DFT results

When triclinic GaAlAsSb [P1] is calculated with r²SCAN, the calculated width of the largest electronic gap close to EF is 0.680 eV and the calculated energy gap between occupied and unoccupied states is 0.680 eV.